First-principles data

the intermediate in the aqueous cleavage of the Si-H bond of Si(SiH3)2F-H (a cluster model of silicon) by water (helped by NH3) (3 further explicit waters, etchant at 1 mol/L, associative path; at this point: adduct) was studied in ωB97M-V/SMD//B3LYP-D4, where its bond order (Wiberg) of the Si–H linkage to the departing fragment equals 0.90, its IAO atomic charge at the Si centre equals 0.75 e, its q_IAO(leaving H) equals -0.17 e and its Wiberg bond index (WBI) for the new Si-O bond equals 0.52.